DFT results

Within DFT-PBEsol, a (100)-oriented surface of monoclinic AgTeI (C2/m) (10.9 Å film) is found to have a computed smallest direct gap of 0.404 eV.
Within HISS, trigonal Rb2AgRhCl6 (P-3m1) is found to have a computed smallest direct gap of 3.733 eV and a hole mass (harmonic mean over directions) of 2.340 m_e.